Simulation summary

* 4H-silicon carbide, aluminum–boron complex (AlSi–BSi), 4H polytype, charge -1, spin 1/2, on the hexagonal site of Si and the quasi-cubic site of Si, about Cs symmetry, nucleus: C with 1 B at 1.60 Å, 2 Si at 1.86 to 1.87 Å and 1 Al at 2.02 Å, 3.19 Å from the atom with the most spin: PBEsol on HSE06 geometries isotropic HFCC for ¹³C 11.9 MHz, axial component b of the carbon-13 hyperfine tensor (A∥ = a + 2b) 6.75 MHz, N↑ − N↓ in the atom's Voronoi cell 0.068 electrons